The band of the bend of OH bonded to two Al (mixed with the Al-O stretch of OH bonded to two Al; the 4th highest in wavenumber of 4 such; one mode per cell) at the reacting site after the step O-H* + O-MoF5* → (O)2MoF4* + HF (earlier: MoF6 binds at O-H and loses F as HF) on α-Al2O3(0001) (hydroxylated, bridging OH: 15.3 nm⁻²) (1.4 nm² cell) was studied in rev-vdW-DF2 (remark: not checked against measurements; the product may have lower forms; less sure, as it couples to atoms that were held), where its infrared intensity per cell for polarization perpendicular to the surface equals 7.1 km/mol. Within r2SCAN on HSE06 geometries, substitutional N on the O site in rutile SnO2 (space group P4_2/mnm, no. 136) (charge +2, spin 1/2, about C1 symmetry, nucleus: N with 1 O at 1.40 Å and 2 Sn at 2.06 to 2.25 Å, part of the defect and with the most spin) (remark: this charge is never the stable one; in a test radical the isotropic part was over 25% off the all-electron value) is found to have a ¹⁴N isotropic hyperfine coupling constant of 68.4 MHz and a dipolar hyperfine coupling T of ¹⁴N (A∥ = A_iso + 2T) of 41.4 MHz.